DFT results

formula  symmetry  case  method  remark  result
monoclinic TiTa2NbC4  P2/m, monoclinic  +0.8% uniaxial strain along [010]  DFT-PBE  -  calculated energy band gap 0.00 eV
rhombohedral GeSi2N4  R3m, rhombohedral  at 5 GPa  CHGNet 0.3.0 (machine-learned potential)  -  mean atomic volume 8.9 Å³/atom
BiSbSeTe2  -  ultrathin sheet  DFT-PBEsol  doubtful  ionization energy 5.67 eV
rhombohedral Hf2Zr3CN4  R-3m, rhombohedral  -  SevenNet-l3i5 (machine-learned potential)  -  bulk elastic modulus 252 GPa